Computed values

Crystal, Symmetry, Case, Functional, Nuclear quadrupole coupling constant (NQCC) of gallium-69 [MHz], Voronoi atomic spin population ρ [electrons]
wurtzite GaN, P63mc, "Ag on Ga's site, charge 0, spin 1, about Cs symmetry, nucleus: Ga with 4 N at 1.93 to 1.95 Å, 1.93 Å from the atom with the most spin, mean of 2 alike", r2SCAN on HSE06 geometries, 5.97, -0.003
β-gallium(III) oxide, C2/m, "Tc-for-Ga substitution, charge +2, spin 1, on the Ga site with 6 O at a mean 2.00 Å, about C1 symmetry, nucleus: Ga with 6 O at 1.91 to 2.16 Å, 3.13 Å from the atom with the most spin", DD-PBE0 on HSE06 geometries, 21.1, 0.010